Task: estimate the v2-sregTM result for NiAs-type ScTe in P63/mmc.
Answer: DOS near EF (about ±0.2 eV) 0.817 states/eV per atom

Q: What does PBEsol give for PdRuP in #216?
A: The bulk resistivity at room temperature is 5.2 μΩ cm.